Calculated properties

Ge5C(11-20) slab (P3m1), 5.7 Å slab | r2SCAN meta-GGA | density of electronic states g(E) within roughly 0.2 eV on either side of the Fermi level: 0.315 states/eV per atom
Y2AlSnGe2, (100)-oriented film, around 10 Å in thickness, indices relative to the ordered structure's axes | GGA-PBE | density of electronic states g(E) within roughly 0.2 eV on either side of the Fermi level: 0.495 states/eV per atom
α-Sc(0001) slab, 10.2 Å slab | rSCAN | density of electronic states g(E) within roughly 0.2 eV on either side of the Fermi level: 2.390 states/eV per atom
CdI2-type FeBr2 (P-3m1), sheet, 1 layer | rVV10 | density of electronic states g(E) within roughly 0.2 eV on either side of the Fermi level: 0.986 states/eV per atom | near-E_F spin polarization: -100 % | maximum spin magnetic moment on a single atom: 3.469 μ_B
NiZn, (110)-oriented film, ~8 Å thick, outermost Zn replaced by Hg | GGA-PBEsol | density of electronic states g(E) within roughly 0.2 eV on either side of the Fermi level: 0.587 states/eV per atom
ε-TaN(10-10) slab (P-62m), 12.0 Å slab | GGA-PBEsol | density of electronic states g(E) within roughly 0.2 eV on either side of the Fermi level: 0.348 states/eV per atom
B2 RhAl(110) slab (Pm-3m), 8.5 Å slab | r2SCAN meta-GGA | density of electronic states g(E) within roughly 0.2 eV on either side of the Fermi level: 0.381 states/eV per atom
IrWO5(010) slab (Amm2), 3.9 Å slab | GGA-PBE | density of electronic states g(E) within roughly 0.2 eV on either side of the Fermi level: 0.254 states/eV per atom
CsCl-type LuAu(110) slab, 9.8 Å slab | LDA (VWN) (remark: doubtful) | density of electronic states g(E) within roughly 0.2 eV on either side of the Fermi level: 0.661 states/eV per atom
Fe4Ni, (001)-oriented film, ~7 Å thick, outermost Fe replaced by W | r2SCAN meta-GGA | density of electronic states g(E) within roughly 0.2 eV on either side of the Fermi level: 1.123 states/eV per atom | near-E_F spin polarization: -26.36 % | maximum spin magnetic moment on a single atom: 2.549 μ_B
Fe2AsCl (P4mm), 2D sheet, 3 layers thick | DFT-LDA | density of electronic states g(E) within roughly 0.2 eV on either side of the Fermi level: 0.451 states/eV per atom | near-E_F spin polarization: 41.41 % | maximum spin magnetic moment on a single atom: 2.510 μ_B
YGa2(11-20) slab (P6/mmm), 8.5 Å slab | optB88-vdW | density of electronic states g(E) within roughly 0.2 eV on either side of the Fermi level: 0.743 states/eV per atom